Mn2PI (P3m1) by revTPSS => near-Fermi-level density of states (DOS, window half-width ≈ 0.2 eV) 0.385 states/eV per atom, mean carrier speed at the Fermi energy 2.027 10⁵ m/s, highest spin moment of any atom 3.680 μB